CsCuO (space group #14), temperature: 300 / Boltzmann equation in r²SCAN+U / mean lattice thermal conductivity in r2SCAN+U at 300 K 0.46 W/(m K) / lattice thermal conductivity in its worst direction at 300 K by the Boltzmann equation in r2SCAN+U 0.34 W/(m K) / ratio of the best direction's lattice thermal conductivity to the worst's at 300 K by the Boltzmann equation in r2SCAN+U 1.94 / mean width of the phonons, as a share of their frequency, at 300 K by the Boltzmann equation in r2SCAN+U 6.20 % / share of the lattice thermal conductivity that is tunnelling between modes at 300 K by the Boltzmann equation in r2SCAN+U 49.00 %
CuAl2Si2As5 (space group #5), (150) surface / DFT-r2SCAN (remark: may be polar) / surface energy 0.82 J/m²
wurtzite-kesterite Ag2ZnSnS4 / DFT-r2SCAN / volume 23.0 Å³ per atom
ZnBe2Se3 (space group #44) / r²SCAN+rVV10 / volume 18.7 Å³ per atom